Si0.5Ge0.5(100) with OH and H coadsorbed at the Si and Ge sites, respectively, of every dimer, on alternate sides of the row, Si atom (in SiH3; bonded to 3 H, and to O of the surface) of reacted Si2H6 (split into SiH3 (on Si) and H4OSi (with OH from the slab, with no bond to the surface)), adsorbate coverage of 0.82 per nm² | PBEsol ΔSCF on r2SCAN+rVV10 geometries (remark: its lab check passed, but had no case like this; one random arrangement of the alloy; other products may be lower) | Si 2p3/2 BE (vs. E_vac of the adsorbate-free surface, one-point calibration to experiment) 106.41 eV | silicon 2p3/2 core-electron binding energy shift (ΔCEBE) from the same level in the substrate 2.65 eV
pristine β-Si3N4(0001), Si atom (in C2H7Si; bonded to H and 2 C, and to N of the surface) of reacted SiHMe3 (split into C2H7Si (on N and Si) and CH3 (on Si)), adsorbate coverage of 0.67 per nm² | PBEsol ΔSCF on r2SCAN+rVV10 geometries (remark: its lab check passed, but had no case like this; the surface is metastable, as it has a lower form; other products may be lower) | Si 2p3/2 BE (vs. E_vac of the adsorbate-free surface, one-point calibration to experiment) 107.20 eV | silicon 2p3/2 core-electron binding energy shift (ΔCEBE) from the same level in the substrate 0.47 eV
silylated SiO2 (α-cristobalite, (101) face) with 2.4 –OSi(CH₃)₃ and 2.4 residual OH per nm², surface Si atom (bonded to O and 2 C, and to S of the adsorbate; 1.4 Å below the adsorbate-free surface's top heavy atom) beside reacted atomic S (turned into CH3S (with CH3 from the slab, on Si)), adsorbate coverage of 0.61 per nm² | PBEsol ΔSCF on r2SCAN+rVV10 geometries (remark: its lab check passed, but had no case like this; one of several forms of this termination; other products may be lower) | Si 2p3/2 BE (vs. E_vac of the adsorbate-free surface, one-point calibration to experiment) 105.91 eV | silicon 2p3/2 core-electron binding energy shift (ΔCEBE) from the same level in the substrate -1.67 eV
Si(111) surface with each outermost Si atom capped by one H atom, surface Si atom (bonded to 3 Si, and to Si of the adsorbate; level with the adsorbate-free surface's top heavy atom) beside reacted SiH2 (turned into SiH3 (with H from the slab, on Si)), adsorbate coverage of 0.87 per nm² | r2SCAN ΔSCF on r2SCAN+rVV10 geometries (remark: its lab check passed, but had no case like this; other products may be lower) | Si 2p3/2 BE (vs. E_vac of the adsorbate-free surface, one-point calibration to experiment) 104.00 eV | silicon 2p3/2 core-electron binding energy shift (ΔCEBE) from the same level in the substrate 0.01 eV | ΔBE_initial(Si 2p3/2) vs. substrate peak -0.13 eV | final-state component of the Si 2p3/2 CLS (referenced to the substrate line) 0.14 eV
clean (101) face of TiO2 in the anatase structure, Si atom (bonded to 3 H and N; one of 3 alike) of intact adsorbed trisilylamine, adsorbate coverage of 0.86 per nm² | HSE06 ΔSCF on r2SCAN+rVV10 geometries (remark: its lab check passed, but had no case like this; at best metastable, as a reacted form is lower) | Si 2p3/2 BE (vs. E_vac of the adsorbate-free surface, one-point calibration to experiment) 106.92 eV